{"formula": "Mo2C", "sg": "Pbcn", "case": "Mo-site Ti (Ti_Mo), Δμ_i ≤ 0 and vacancy E_f ≥ 0 as the only bounds on the rich limits, no limits from other compounds", "xc": "PBEsol on r²SCAN geometries", "remark": "not checked against measurements", "Ti impurity formation energy in the Mo-rich limit, referenced to bulk Ti [eV]": -1.35, "Ti impurity formation energy in the C-rich limit, referenced to bulk Ti [eV]": -1.65}
{"formula": "TaN", "sg": "P-6m2", "case": "N-site Ge (Ge_N), Δμ_i ≤ 0 and vacancy E_f ≥ 0 as the only bounds on the rich limits, no limits from other compounds", "xc": "RPBE on r²SCAN geometries", "remark": "not checked against measurements; may not be converged with the cell's size", "Ge impurity formation energy in the Ta-rich limit, referenced to bulk Ge [eV]": 4.26, "Ge impurity formation energy in the N-rich limit, referenced to bulk Ge [eV]": 6.15}
{"formula": "Ti5Si3", "sg": "P6_3/mcm, No. 193", "case": "K-on-Ti substitution, lowest-energy inequivalent site", "xc": "PBEsol on r²SCAN geometries", "remark": "not checked against measurements", "dissolution energy of K with elemental bulk K and Ti as reference states [eV]": 5.22}
{"formula": "Ru2Al3", "sg": "I4/mmm", "case": "Al-site Pd (Pd_Al), most favorable crystallographically distinct site", "xc": "r2SCAN", "remark": "not checked against measurements", "dissolution energy of Pd with elemental bulk Pd and Al as reference states [eV]": 1.82}